{"formula": "tavorite-type FLiO4PV", "xc": "r2SCAN+U", "magnetic moment [μ_B/atom]": 0.00}
{"formula": "HfNi10Y", "sg": "#47", "xc": "r2SCAN meta-GGA", "magnetic moment [μ_B/atom]": 0.29}